Compound	Symmetry	Theory	Result
La2RhPdP2O2	P-4m2	r2SCAN	ΔH_f -2.2 eV atom⁻¹
SiI2Br	C2/m	r2SCAN+rVV10	ΔH_f -0.5 eV atom⁻¹
Os2NiBa3O9	P-3m1, #164	r2SCAN+U shifted to the HSE06 gap	zero-frequency electronic refractive index 2.50; ε_∞ 6.26; optical constant n at 589 nm 2.82; long-wavelength refractive-index anisotropy 0.005; birefringence at a wavelength of 589 nm 0.034; photon energy hν at the 1 per micron onset of direct absorption 2.50 eV
PtBaSbO6	P312, #149	r2SCAN	average platinum spin moment with its induced spin polarisation included 1 μB